Crystal & Symmetry & System & Method & Result & lab value \\
\hline
InAl3P2Sb2 & Cmm2 & - & r2SCAN & unit cell dimension a 8.328 angstrom; lattice parameter b 8.392 angstrom; c lattice constant 5.935 angstrom & - \\
scheelite-type YVO4 & I41/a & Cu substituting for V, 1 in 4 & r2SCAN & unit cell dimension a 5.059 angstrom; c lattice constant 11.24 angstrom; mean dopant–neighbour distance over the 4 closest atoms 1.832 angstrom; volumetric strain based on volume per atom 1.314 % & - \\
Ti$_3$Co$_2$Au$_3$ & P$\bar{6}$2m & - & r2SCAN & unit cell dimension a 6.836 angstrom; c lattice constant 2.946 angstrom & - \\
chalcopyrite CdSiAs2 & I-42d & Ca substituting for Cd, 1 in 8 & r2SCAN & unit cell dimension a 5.996 angstrom; c lattice constant 10.81 angstrom; mean dopant–neighbour distance over the 4 closest atoms 2.776 angstrom; volumetric strain based on volume per atom 1.442 % & - \\
RuAl$_2$ & I4/mmm & Ta incorporated on the Ru sublattice (Ta$_{Ru}$), substitution level 1/9 & r2SCAN & unit cell dimension a 3.148 angstrom; c lattice constant 8.509 angstrom; mean dopant–neighbour distance over the 14 closest atoms 2.836 angstrom; volumetric strain based on volume per atom 2.408 % & - \\
Fr2NiO2 & I4/mmm & F substituting for O, 1 in 10 & r2SCAN & unit cell dimension a 4.487 angstrom; c lattice constant 13.85 angstrom; average distance from the impurity site to its closest neighbour 1.839 angstrom; volumetric strain based on volume per atom -0.216 % & - \\
Ni2AuSn4 & R-3m & W substituting for Sn (10-fold site), 1 in 16 & r2SCAN & unit cell dimension a 4.238 angstrom; c lattice constant 26.28 angstrom; mean dopant–neighbour distance over the 10 closest atoms 2.809 angstrom; volumetric strain based on volume per atom -1.146 % & - \\
Ti$_6$Mo$_2$SiC$_3$ & C2 & - & r2SCAN & unit cell dimension a 10.31 angstrom; lattice parameter b 6.313 angstrom; c lattice constant 6.631 angstrom & - \\
Ga$_6$PAs$_3$Sb$_2$ & C2 & Si incorporated on the Ga sublattice (Si$_{Ga}$) (next to 2 As, 1 P and 1 Sb), substitution level 1/24 & r2SCAN & unit cell dimension a 5.798 angstrom; lattice parameter b 17.36 angstrom; c lattice constant 5.793 angstrom; mean dopant–neighbour distance over the 4 closest atoms 2.441 angstrom; volumetric strain based on volume per atom 0.450 % & - \\
wurtz-stannite MgCu$_2$SiSe$_4$ & - & S incorporated on the Se sublattice (S$_{Se}$) (site 1 of 3), substitution level 1/16 & r2SCAN & unit cell dimension a 7.934 angstrom; lattice parameter b 6.745 angstrom; c lattice constant 6.498 angstrom; mean dopant–neighbour distance over the 4 closest atoms 2.306 angstrom; volumetric strain based on volume per atom -1.037 % & - \\
Ni$_4$In$_3$Bi$_3$ & Pm & Mn incorporated on the Ni sublattice (Mn$_{Ni}$) (site 3 of 4), x_Mn = 12.5% & PBEsol & unit cell dimension a 5.029 angstrom; lattice parameter b 4.172 angstrom; c lattice constant 9.685 angstrom; mean dopant–neighbour distance over the 7 closest atoms 2.775 angstrom; volumetric strain based on volume per atom 1.794 % & - \\
MnCu2Al Heusler alloy & Fm-3m & - & PBEsol & unit cell dimension a 5.847 angstrom; theoretical density 6.944 g/cm^3; average nearest-neighbor distance 2.532 angstrom; average distance from Cu to its 8 nearest neighbors 2.532 angstrom & a = 5.9 Å, density 6.55 g/cm³ (bcc, 298 K) \\
CrMnRh$_6$ & P4/mmm & - & PBEsol & unit cell dimension a 5.291 angstrom; c lattice constant 3.738 angstrom & - \\
Ta$_2$NbMoSe$_8$ & P$\bar{6}$m2 & - & r2SCAN+rVV10 & unit cell dimension a 3.417 angstrom; c lattice constant 26.03 angstrom & - \\
ordered Mg$_{0.5}$Cd$_{0.5}$S$_{0.75}$Te$_{0.25}$ & P3m1 & P incorporated on the Te sublattice (P$_{Te}$), substitution level 1/4 & r2SCAN & unit cell dimension a 4.162 angstrom; c lattice constant 13.71 angstrom; mean dopant–neighbour distance over the 4 closest atoms 2.498 angstrom; volumetric strain based on volume per atom -2.395 % & - \\
2H-SiC & P63mc & Pb substituting for Si, 6.25% Pb & HSE06 & unit cell dimension a 3.107 angstrom; c lattice constant 5.102 angstrom; mean dopant–neighbour distance over the 4 closest atoms 2.159 angstrom; volumetric strain based on volume per atom 3.667 % & - \\
AlB2-type ZrB$_2$ & P6/mmm & - & r2SCAN & unit cell dimension a 3.168 angstrom; c lattice constant 3.551 angstrom & a = 3.169, c = 3.532 Å (C32) \\
CaGe3S4 & Pm & Al substituting for Ge (site 1 of 3), 8.33% Al & rVV10 & unit cell dimension a 4.062 angstrom; lattice parameter b 3.868 angstrom; c lattice constant 11.22 angstrom; mean dopant–neighbour distance over the 6 closest atoms 2.546 angstrom; volumetric strain based on volume per atom -1.887 % & - \\
SrNbB4 & Cmmm & - & r2SCAN & unit cell dimension a 3.135 angstrom; lattice parameter b 5.428 angstrom; c lattice constant 7.894 angstrom; theoretical density 5.533 g/cm^3; average nearest-neighbor distance 2.101 angstrom; average distance from Nb to its 12 nearest neighbors 2.457 angstrom & - \\
CrRh$_6$Ga & P4/mmm & - & r2SCAN & unit cell dimension a 3.786 angstrom; c lattice constant 7.591 angstrom & - \\
ordered Sn$_{0.375}$Si$_{0.125}$Ge$_{0.5}$ & Amm2 & - & r2SCAN & unit cell dimension a 4.231 angstrom; lattice parameter b 8.464 angstrom; c lattice constant 12.03 angstrom & - \\
Cu$_7$Al & Fm$\bar{3}$m & Ga incorporated on the Al sublattice (Ga$_{Al}$), substitution level 1/4 & r2SCAN & unit cell dimension a 7.225 angstrom; mean dopant–neighbour distance over the 12 closest atoms 2.560 angstrom; volumetric strain based on volume per atom 0.029 % & - \\
HgO & C2/c & - & r2SCAN+D3(BJ) & unit cell dimension a 6.377 angstrom; lattice parameter b 3.524 angstrom; c lattice constant 6.606 angstrom & - \\
MnFe$_2$Al & I4/mmm & Zn incorporated on the Al sublattice (Zn$_{Al}$), substitution level 1/8 & PBEsol & unit cell dimension a 3.959 angstrom; c lattice constant 5.590 angstrom; mean dopant–neighbour distance over the 8 closest atoms 2.432 angstrom; volumetric strain based on volume per atom 0.013 % & - \\